We ran HISS on CsKPdI2Cl2 in P2/m (remark: doubtful: the cell and its end members may not have kept one structure) and found that its energy of mixing from CsKPdCl4 and CsKPdI4 in the Pmmm structure is 5.529 meV/atom.